1. Ti4GeC3 [P63/mmc]: r2SCAN vibrational free energy (50 K) 73 meV/atom, vibrational free energy (100 K) 72 meV/atom, vibrational free energy (200 K) 65 meV/atom, vibrational free energy (298 K) 52 meV/atom, vibrational free energy (600 K) -25 meV/atom, vibrational free energy (1000 K) -180 meV/atom
2. cubic Nd2O3: r2SCAN vibrational free energy (50 K) 52 meV/atom, vibrational free energy (100 K) 50 meV/atom, vibrational free energy (200 K) 39 meV/atom, vibrational free energy (298 K) 18 meV/atom, vibrational free energy (600 K) -82 meV/atom, vibrational free energy (1000 K) -273 meV/atom
3. Cd3Tl2Sb3 [C2/m]: r2SCAN+rVV10 vibrational free energy (50 K) 12 meV/atom, vibrational free energy (100 K) 1 meV/atom, vibrational free energy (200 K) -37 meV/atom, vibrational free energy (298 K) -87 meV/atom, vibrational free energy (600 K) -285 meV/atom, vibrational free energy (1000 K) -607 meV/atom
4. Li2B6O9F2 [Cc]: r2SCAN vibrational free energy (50 K) 118 meV/atom, vibrational free energy (100 K) 117 meV/atom, vibrational free energy (200 K) 111 meV/atom, vibrational free energy (298 K) 100 meV/atom, vibrational free energy (600 K) 39 meV/atom, vibrational free energy (1000 K) -89 meV/atom
5. tetragonal Sc2Gd2BaO7 [P42/mnm, no. 136]: r2SCAN vibrational free energy (50 K) 56 meV/atom, vibrational free energy (100 K) 54 meV/atom, vibrational free energy (200 K) 43 meV/atom, vibrational free energy (298 K) 23 meV/atom, vibrational free energy (600 K) -74 meV/atom, vibrational free energy (1000 K) -260 meV/atom
6. ErCoC2 [Amm2]: r2SCAN vibrational free energy (50 K) 75 meV/atom, vibrational free energy (100 K) 73 meV/atom, vibrational free energy (200 K) 63 meV/atom, vibrational free energy (298 K) 46 meV/atom, vibrational free energy (600 K) -42 meV/atom, vibrational free energy (1000 K) -212 meV/atom
7. monoclinic BaMnPO4F2 [P21/c, no. 14]: r2SCAN+U vibrational free energy (50 K) 73 meV/atom, vibrational free energy (100 K) 71 meV/atom, vibrational free energy (200 K) 61 meV/atom, vibrational free energy (298 K) 43 meV/atom, vibrational free energy (600 K) -47 meV/atom, vibrational free energy (1000 K) -220 meV/atom
8. triclinic SrCaB5O9Cl·H2O [P1, no. 1]: r2SCAN vibrational free energy (50 K) 129 meV/atom, vibrational free energy (100 K) 128 meV/atom, vibrational free energy (200 K) 121 meV/atom, vibrational free energy (298 K) 110 meV/atom, vibrational free energy (600 K) 48 meV/atom, vibrational free energy (1000 K) -81 meV/atom
9. rhombohedral ZnSe [R3m, no. 160]: r2SCAN vibrational free energy (50 K) 28 meV/atom, vibrational free energy (100 K) 23 meV/atom, vibrational free energy (200 K) 2 meV/atom, vibrational free energy (298 K) -31 meV/atom, vibrational free energy (600 K) -174 meV/atom, vibrational free energy (1000 K) -423 meV/atom
10. orthorhombic Sn2Sr3Ba [Pmc21, no. 26]: r2SCAN vibrational free energy (50 K) 14 meV/atom, vibrational free energy (100 K) 5 meV/atom, vibrational free energy (200 K) -28 meV/atom, vibrational free energy (298 K) -73 meV/atom, vibrational free energy (600 K) -256 meV/atom, vibrational free energy (1000 K) -560 meV/atom
11. KYSiS4 [P21]: r2SCAN vibrational free energy (50 K) 42 meV/atom, vibrational free energy (100 K) 38 meV/atom, vibrational free energy (200 K) 22 meV/atom, vibrational free energy (298 K) -5 meV/atom, vibrational free energy (600 K) -126 meV/atom, vibrational free energy (1000 K) -345 meV/atom
12. rhombohedral VMgO2 [R-3m, no. 166]: r2SCAN+U vibrational free energy (50 K) 70 meV/atom, vibrational free energy (100 K) 69 meV/atom, vibrational free energy (200 K) 64 meV/atom, vibrational free energy (298 K) 52 meV/atom, vibrational free energy (600 K) -20 meV/atom, vibrational free energy (1000 K) -172 meV/atom
13. tetragonal Ba2S3 [I41md, no. 109]: r2SCAN+rVV10 vibrational free energy (50 K) 28 meV/atom, vibrational free energy (100 K) 22 meV/atom, vibrational free energy (200 K) -2 meV/atom, vibrational free energy (298 K) -36 meV/atom, vibrational free energy (600 K) -185 meV/atom, vibrational free energy (1000 K) -442 meV/atom
14. ZnS [P3m1]: r2SCAN vibrational free energy (50 K) 39 meV/atom, vibrational free energy (100 K) 36 meV/atom, vibrational free energy (200 K) 20 meV/atom, vibrational free energy (298 K) -6 meV/atom, vibrational free energy (600 K) -126 meV/atom, vibrational free energy (1000 K) -344 meV/atom
15. Gd2TiO5 [Pnma]: r2SCAN vibrational free energy (50 K) 60 meV/atom, vibrational free energy (100 K) 58 meV/atom, vibrational free energy (200 K) 47 meV/atom, vibrational free energy (298 K) 29 meV/atom, vibrational free energy (600 K) -65 meV/atom, vibrational free energy (1000 K) -247 meV/atom
16. monoclinic NiZn2SeO6 [C2/c, no. 15]: r2SCAN+U vibrational free energy (50 K) 71 meV/atom, vibrational free energy (100 K) 70 meV/atom, vibrational free energy (200 K) 62 meV/atom, vibrational free energy (298 K) 47 meV/atom, vibrational free energy (600 K) -34 meV/atom, vibrational free energy (1000 K) -196 meV/atom
17. rhombohedral Al3FeZn2O8 [R-3m, no. 166]: r2SCAN+U vibrational free energy (50 K) 79 meV/atom, vibrational free energy (100 K) 78 meV/atom, vibrational free energy (200 K) 73 meV/atom, vibrational free energy (298 K) 62 meV/atom, vibrational free energy (600 K) -7 meV/atom, vibrational free energy (1000 K) -152 meV/atom
18. BiVO4 [Pbcn]: r2SCAN vibrational free energy (50 K) 65 meV/atom, vibrational free energy (100 K) 62 meV/atom, vibrational free energy (200 K) 50 meV/atom, vibrational free energy (298 K) 29 meV/atom, vibrational free energy (600 K) -69 meV/atom, vibrational free energy (1000 K) -254 meV/atom
19. orthorhombic Ba2GdC2O6F3 [Pbcn, no. 60]: r2SCAN vibrational free energy (50 K) 81 meV/atom, vibrational free energy (100 K) 78 meV/atom, vibrational free energy (200 K) 66 meV/atom, vibrational free energy (298 K) 47 meV/atom, vibrational free energy (600 K) -48 meV/atom, vibrational free energy (1000 K) -225 meV/atom
20. rhombohedral KBe2BO3F2 [R32, no. 155]: r2SCAN vibrational free energy (50 K) 98 meV/atom, vibrational free energy (100 K) 96 meV/atom, vibrational free energy (200 K) 88 meV/atom, vibrational free energy (298 K) 73 meV/atom, vibrational free energy (600 K) -1 meV/atom, vibrational free energy (1000 K) -149 meV/atom
21. zincblende MgSe [F-43m, no. 216]: r2SCAN+rVV10 vibrational free energy (50 K) 35 meV/atom, vibrational free energy (100 K) 31 meV/atom, vibrational free energy (200 K) 13 meV/atom, vibrational free energy (298 K) -15 meV/atom, vibrational free energy (600 K) -145 meV/atom, vibrational free energy (1000 K) -375 meV/atom
22. ilmenite-type SnZnO3: r2SCAN vibrational free energy (50 K) 64 meV/atom, vibrational free energy (100 K) 62 meV/atom, vibrational free energy (200 K) 53 meV/atom, vibrational free energy (298 K) 36 meV/atom, vibrational free energy (600 K) -52 meV/atom, vibrational free energy (1000 K) -225 meV/atom
23. monoclinic BiKO2 [C2/c, no. 15]: r2SCAN vibrational free energy (50 K) 43 meV/atom, vibrational free energy (100 K) 39 meV/atom, vibrational free energy (200 K) 21 meV/atom, vibrational free energy (298 K) -6 meV/atom, vibrational free energy (600 K) -130 meV/atom, vibrational free energy (1000 K) -352 meV/atom
24. orthorhombic IrYGe2 [Immm, no. 71]: r2SCAN vibrational free energy (50 K) 28 meV/atom, vibrational free energy (100 K) 24 meV/atom, vibrational free energy (200 K) 4 meV/atom, vibrational free energy (298 K) -27 meV/atom, vibrational free energy (600 K) -166 meV/atom, vibrational free energy (1000 K) -410 meV/atom
25. tetragonal In3Cs [I-4m2, no. 119]: r2SCAN vibrational free energy (50 K) 12 meV/atom, vibrational free energy (100 K) 2 meV/atom, vibrational free energy (200 K) -35 meV/atom, vibrational free energy (298 K) -84 meV/atom, vibrational free energy (600 K) -278 meV/atom, vibrational free energy (1000 K) -596 meV/atom
26. rhombohedral Mg4Te3Se [R3m, no. 160]: r2SCAN+rVV10 vibrational free energy (50 K) 30 meV/atom, vibrational free energy (100 K) 24 meV/atom, vibrational free energy (200 K) 2 meV/atom, vibrational free energy (298 K) -31 meV/atom, vibrational free energy (600 K) -176 meV/atom, vibrational free energy (1000 K) -426 meV/atom
27. tetragonal LiNH2: r2SCAN vibrational free energy (50 K) 185 meV/atom, vibrational free energy (100 K) 184 meV/atom, vibrational free energy (200 K) 179 meV/atom, vibrational free energy (298 K) 169 meV/atom, vibrational free energy (600 K) 112 meV/atom, vibrational free energy (1000 K) -8 meV/atom
28. orthorhombic PdSe2: r2SCAN+rVV10 vibrational free energy (50 K) 28 meV/atom, vibrational free energy (100 K) 24 meV/atom, vibrational free energy (200 K) 2 meV/atom, vibrational free energy (298 K) -30 meV/atom, vibrational free energy (600 K) -173 meV/atom, vibrational free energy (1000 K) -422 meV/atom
29. tetragonal PtLi2F6 [P42/mnm, no. 136]: r2SCAN vibrational free energy (50 K) 59 meV/atom, vibrational free energy (100 K) 58 meV/atom, vibrational free energy (200 K) 47 meV/atom, vibrational free energy (298 K) 29 meV/atom, vibrational free energy (600 K) -63 meV/atom, vibrational free energy (1000 K) -243 meV/atom
30. rhombohedral Zn4KAsP2 [R-3m, no. 166]: r2SCAN vibrational free energy (50 K) 29 meV/atom, vibrational free energy (100 K) 24 meV/atom, vibrational free energy (200 K) 2 meV/atom, vibrational free energy (298 K) -30 meV/atom, vibrational free energy (600 K) -173 meV/atom, vibrational free energy (1000 K) -422 meV/atom
31. Pt(NO3)2 [P21/c]: r2SCAN+rVV10 vibrational free energy (50 K) 106 meV/atom, vibrational free energy (100 K) 105 meV/atom, vibrational free energy (200 K) 96 meV/atom, vibrational free energy (298 K) 81 meV/atom, vibrational free energy (600 K) 7 meV/atom, vibrational free energy (1000 K) -140 meV/atom
32. tetragonal FeTa2B2 [P4/mbm, no. 127]: r2SCAN vibrational free energy (50 K) 64 meV/atom, vibrational free energy (100 K) 63 meV/atom, vibrational free energy (200 K) 53 meV/atom, vibrational free energy (298 K) 36 meV/atom, vibrational free energy (600 K) -53 meV/atom, vibrational free energy (1000 K) -227 meV/atom